{"compound": "NaIr3GaAl2", "space_group": "P4/nmm", "system": "(001) surface", "method": "r²SCAN+rVV10", "surface energy γ [J m-2]": 0.30}
{"compound": "PdRuO4", "space_group": "Cmmm", "system": "(111) surface", "method": "r2SCAN", "surface energy γ [J m-2]": 1.25}
{"compound": "CsWS3", "space_group": "C2/m", "system": "(100) surface", "method": "r²SCAN+rVV10", "surface energy γ [J m-2]": 0.22}
{"compound": "SnCs2Se3 (11-2)", "space_group": "#12", "method": "r²SCAN+rVV10", "surface energy γ [J m-2]": 0.26}
{"compound": "Rb31SrLaTi7O32", "space_group": "P1", "system": "(100) surface", "method": "r2SCAN", "remark": "may be polar", "surface energy γ [J m-2]": 0.46}
{"compound": "tetragonal Fe3B (001)", "space_group": "#82", "method": "r2SCAN", "surface energy γ [J m-2]": 2.68}
{"compound": "Re5WHf2Y (110)", "space_group": "#63", "method": "r2SCAN", "surface energy γ [J m-2]": 2.75}
{"compound": "beta-Ca2SiO4 (100)", "space_group": "#14", "method": "r2SCAN", "surface energy γ [J m-2]": 0.89}
{"compound": "Ga5Os2Si (11-1)", "space_group": "#7", "method": "r2SCAN", "surface energy γ [J m-2]": 1.11}
{"compound": "Y2Si3 (113)", "space_group": "#38", "method": "r²SCAN+rVV10", "surface energy γ [J m-2]": 1.14}
{"compound": "La4Si4O13", "space_group": "Pc", "system": "(100) surface", "method": "r2SCAN", "surface energy γ [J m-2]": 0.87}
{"compound": "Mg2GeTe4 (102)", "space_group": "#82", "method": "r²SCAN+rVV10", "surface energy γ [J m-2]": 0.51}
{"compound": "La2O5C (110)", "space_group": "#15", "method": "r2SCAN", "surface energy γ [J m-2]": 0.88}
{"compound": "TiOI2 (510)", "space_group": "#36", "method": "r2SCAN", "remark": "perhaps lowered by a distortion", "surface energy γ [J m-2]": 0.01}
{"compound": "Mg2Ni3Ga", "space_group": "R-3m", "system": "(11-20) surface, no spin", "method": "r2SCAN", "surface energy γ [J m-2]": 1.73}
{"compound": "CeNa2O3 (021)", "space_group": "#12", "method": "r2SCAN", "surface energy γ [J m-2]": 0.74}
{"compound": "Mo3Te3I (01-12)", "space_group": "#148", "method": "r2SCAN", "surface energy γ [J m-2]": 0.28}
{"compound": "Al4C3", "space_group": "R-3c", "system": "(10-14) surface", "method": "r2SCAN", "surface energy γ [J m-2]": 0.77}
{"compound": "BaMo3N6", "space_group": "P-62m", "system": "(10-12) surface", "method": "r2SCAN", "remark": "perhaps lowered by a distortion", "surface energy γ [J m-2]": 0.42}
{"compound": "Al4MnNiO9 (001)", "space_group": "#9", "method": "r²SCAN+U", "surface energy γ [J m-2]": 1.79}
{"compound": "Mo3Zr2C5 (10-11)", "space_group": "#187", "method": "r2SCAN", "surface energy γ [J m-2]": 2.79}
{"compound": "NiN2O6 (10-1)", "space_group": "#14", "method": "r²SCAN+U+rVV10", "surface energy γ [J m-2]": 0.50}
{"compound": "Sn2Ga4PtCs (001)", "space_group": "#123", "method": "r²SCAN+rVV10", "surface energy γ [J m-2]": 0.33}
{"compound": "WCd7As16", "space_group": "I222", "system": "(112) surface", "method": "r²SCAN+rVV10", "remark": "perhaps lowered by a distortion", "surface energy γ [J m-2]": 0.60}